DFT results

Within rVV10, HBiS2 (C2/m) is found to have a directionally averaged hole effective mass (harmonic mean) of 0.307 m₀ and a highest Gamma-point phonon wavenumber of the calculated cell of 2509 1/cm.
Within HSE06 hybrid DFT, EuAgSn3 intermetallic (I4mm) is found to have an average volume per atom of 28 Å³/atom.
Within AM05, Ba1 Be1 H1 Sb1 (P3m1) (at the lattice parameters of SrBeSbH) (remark: without LO-TO splitting) is found to have a highest Γ-point phonon frequency of 1500 1/cm.
Within vdW-DF2, Lu3GaN (Pm-3m) is found to have a lowest optical phonon frequency at Γ (imaginary shown as negative) of 89.34 1/cm.
silver yttrium indium iodide (Ag2YInI6) (R3) was studied in GGA-PBEsol, where its E_form equals -0.9 eV per atom.
Within MACE-MPA-0+D3(BJ) (machine-learned potential), Sr2Sc2Si2PN5 (P1) is found to have a Hill-averaged shear modulus G_H of 45.14 GPa, a Young's modulus (Voigt–Reuss–Hill average) of 116.3 GPa, a Poisson's ratio (Voigt–Reuss–Hill average) of 0.289, a longitudinal wave velocity of the polycrystalline aggregate of 6.215 km s⁻¹, a transverse sound velocity v_t of the polycrystalline aggregate of 3.387 km s⁻¹ and a Debye characteristic temperature from elastic data of 457.6 K.
Al5 As5 Ga1 Sb1 (P3m1) (-4.5% biaxial strain in (0001), no Poisson relaxation) was studied in SevenNet-0 (machine-learned potential), where its lowest optical phonon frequency at Γ (imaginary shown as negative) equals 33.23 1/cm.
InAl2GaAs2Sb2 (Pm) was studied in DFT-LDA (remark: doubtful: it includes the strain energy of another functional's geometry), where its E_form equals -0.2 eV per atom.
Within GGA-PBEsol, N2 O1 Si2 (Cmc2_1) (uniaxial [001] strain of -0.5%) is found to have a total energy per atom referenced to zero strain of 0.321 meV per atom and a uniaxial stress (+ tensile, − compressive) of -1.491 GPa.
Be1 Hg4 S4 Se1 (R3m) was studied in r2SCAN meta-GGA, where its E_form equals -0.3 eV per atom.
Within HSE06 hybrid DFT, TiVC (P4/nmm) is found to have an E_form of -0.7 eV per atom.
Within GGA-PBEsol, MnAl2S2Se2 (P1) is found to have a magnetic moment per atom of 0.7 μB/atom.
Within Hartree-Fock, AgLiCdSiS4 (I-4) is found to have a second-order elastic constant C33 of 54.79 GPa, a second-order elastic constant C44 of 23.68 GPa, a Poisson's ratio (Voigt–Reuss–Hill average) of 0.295, a longitudinal wave velocity of the polycrystalline aggregate of 4.621 km s⁻¹, a transverse sound velocity v_t of the polycrystalline aggregate of 2.493 km s⁻¹ and a Debye characteristic temperature from elastic data of 289.0 K.
Within HISS, YScSbAsO8 (I-4m2) is found to have a computed electronic band gap of 5.7 eV.
Within GGA-PBEsol, Ta10ZrV (C2/m) is found to have an average DOS within approximately ±0.4 eV of the Fermi level of 1.421 states/eV per atom.
Within r2SCAN meta-GGA, calcium tungsten nitride (Ca3W2N6) (I4/mmm) is found to have an average volume per atom of 13 Å³/atom.
Ti2Ta3 intermetallic (C2/m) was studied in HSE06 hybrid DFT, where its computed electronic band gap equals 0.0 eV.
Al2 As1 Bi2 In1 (P3m1) was studied in PET-MAD-S 1.6 (machine-learned potential), where its lowest optical phonon frequency at Γ (imaginary shown as negative) equals 31.83 1/cm.
Mg4SnGeO8 (F-43m) was studied in rigid-ion Morse (force field), where its bulk modulus B_0 equals 152 GPa.
Within r2SCAN meta-GGA, Ba3Sr3P3ICl2 (Cm) (remark: doubtful) is found to have an electron effective mass m* of 0.49 m₀.
Ti4CuAg (Cmmm) was studied in r2SCAN meta-GGA, where its average volume per atom equals 16 Å³/atom.
cobalt aluminum indium germanide (Co4Al2InGe) (Pmmm) was studied in rVV10, where its magnetic moment per atom equals 0.2 μB/atom.
lithium tantalum fluoride (LiTaF6) (Fm-3m) was studied in r2SCAN meta-GGA, where its computed E_g^dir equals 6.947 eV.
Within AM05, Cs2K2Cu3Ag intermetallic (Pmm2) is found to have an average DOS within approximately ±0.4 eV of the Fermi level of 0.384 states/eV per atom and a ΔE_mix vs. Pmm2 Cs4Cu3Ag and Pmm2 K4Cu3Ag of 11.66 meV per atom.